ZrAu6Zn5 in Cmmm | r²SCAN | n(Zr 4d) per atom summed over filled states 3.4 | Zr 4d-band center vs. EF (occupied states) -2.93 eV | n(Au 5d) per atom summed over filled states 9.7 | Au 5d-band center vs. EF (occupied states) -5.19 eV | n(Zn 3d) per atom summed over filled states 10 | Zn 3d-band center vs. EF (occupied states) -7.90 eV
Pd12Al3Bi in P4/mmm | r²SCAN | ⟨V_Bader⟩(Pd) 16.9 Å³ | ⟨V_Bader⟩(Al) 7.4 Å³ | ⟨V_Bader⟩(Bi) 18.2 Å³